First-principles data

amorphous Ga2O3, O atom (bonded to 3 Ga; 2.76 Å from the defect) at an O vacancy holding one H (charge +1; as H on metal; the missing O was bonded to 3 Ga; nearest metals Ga at 1.7 Å, Ga at 1.9 Å, Ga at 2.1 Å, Ga at 3.3 Å and Ga at 3.4 Å)
functional: r2SCAN
remark: not checked against measurements; a learned potential made the glass; without the cell's charged background, about 0.2 eV higher per unit of positive charge; with the core hole its sign may differ
initial-state O 1s core-level binding energy shift relative to the O average in the defect-free film: -0.38 eV
ΔE$_{B}$(O 1s, initial state) with respect to the same site in the defect-free cell: 0.03 eV

aluminum replacing hafnium paired with a vacancy of oxygen at the 180-degree domain wall on (100) in polar orthorhombic (Pca21) HfO$_{2}$, with the tetragonal pattern reversed and the polar layers in register, charge +1, defect at (0, 0, 0) and (-0.25, -0.25, 0.25) of the non-polar parent's cell, 3-fold O site, one defect per 51 Å² of wall
functional: PBEsol on r2SCAN+rVV10 geometries
remark: not checked against measurements; the wall slides freely from some places; uncorrected for its images' field, which can attract the wall
defect binding energy at the domain wall, where positive values favour binding: 0.717 eV

a free-standing (111) film of 5 cation layers cut from polar orthorhombic (Pca21) HfO2, polar axis c, with 3 NH3 taken up on each face per 45 Å² cell
functional: r2SCAN+rVV10
remark: not checked against measurements; sensitive to the arrangement of H; the k-mesh can miss a band edge
depth of the bulk conduction band minimum below the vacuum level of the positive polar face: -1.15 eV
E$_{vac}$ − E$_{CBM}$(bulk) at the negative polar face: 0.44 eV

gaseous CHCCHO, at 10 Pa with 100 Pa N$_{2}$ as the bath gas
functional: unimolecular rate theory on r2SCAN-D4//PBE0-D3(BJ)
remark: the same calculation in ωB97M-V missed its lab check on main-group rates; faster routes may be missing
log10 of an upper bound on the total one-step unimolecular decomposition rate in s⁻¹ at 100 °C: -30.1
log10 of an upper bound on the total one-step unimolecular decomposition rate in s⁻¹ at 200 °C: -20.7
log10 of an upper bound on the total one-step unimolecular decomposition rate in s⁻¹ at 300 °C: -14.6
log10 of an upper bound on the total one-step unimolecular decomposition rate in s⁻¹ at 400 °C: -10.4
temperature at which the upper bound on the total single-step unimolecular decomposition rate constant reaches 0.01 s⁻¹: 785 °C

amorphous Si3N4 with 4.3 NH2 and 4.3 NH per nm², reaction [C4H7O2]* + Ru(tmm)(CO)3 → [C4H7O2]Ru(tmm)(CO)2* + CO (Ru(tmm)(CO)3 = tricarbonyl(trimethylenemethane)ruthenium) at a full inhibitor layer of butanoic acid (bound by nPrCOOH + NH2* → C4H7O2* + NH3; 4.3 per nm²), less one molecule per cell,, 1.16 nm² cell
functional: rev-vdW-DF2//r2SCAN+rVV10
remark: not checked against measurements; its edge-sharing tetrahedra may be unusually reactive; one patch of a glass that a learned potential made; the slab has a lower form
reaction energy to the adsorbed products, relative to the separated reactants: 1.41 eV
overall reaction energy, separated reactants to separated products: 1.41 eV

4H-SiC (P63mc), Ge on Si's site next to a vacancy of C, 4H polytype, charge -1, spin 1/2, on the hexagonal site of C and the hexagonal site of Si, about C1 symmetry, nucleus: C with 4 Si at 1.87 to 1.91 Å, 4.74 Å from the atom with the most spin
functional: PBEsol on HSE06 geometries
isotropic ¹³C hyperfine coupling constant: 21.8 MHz
dipolar part of the ¹³C hyperfine interaction, (A∥ − A$_{iso}$)/2: 4.11 MHz
spin density integrated over the atom's Voronoi cell: 0.040 electrons

polar o-ZrO$_{2}$ with 3.12% of the cations replaced by Ba and 1.56% of the O sites left vacant as compensation, ε$_{xx}$ = ε$_{yy}$ = +2% referred to the polar phase's (001) plane, this phase's own lowest-energy orientation, one SQS realization, Zr$_{31}$BaO$_{63}$
functional: PBEsol
remark: not checked against measurements
shortest edge length of the pseudo-cubic unit cell: 4.997 angstrom
median of the three pseudocubic lattice parameters: 5.154 angstrom
longest pseudocubic axis: 5.382 angstrom

the reaction cyclo[CH2CH2CH2CHCH]* → cyclo[CH2CH2CHCHCH]* + H* on Ru(10-15)
functional: harmonic transition-state theory on optB88-vdW//rev-vdW-DF2
remark: the same calculation in rev-vdW-DF2 missed its lab check on barriers
log10 k$_{fwd}$ (s⁻¹) at 200 °C: 12.1
log10 k$_{fwd}$ (s⁻¹) at 300 °C: 12.4
log10 k$_{fwd}$ (s⁻¹) at 400 °C: 12.5
common logarithm of the rate constant of the back reaction in s⁻¹ per site, at 300 °C and unit coverages: 6.9
log₁₀ of the surface reaction probability per collision from the gas phase at 300 °C: 0.0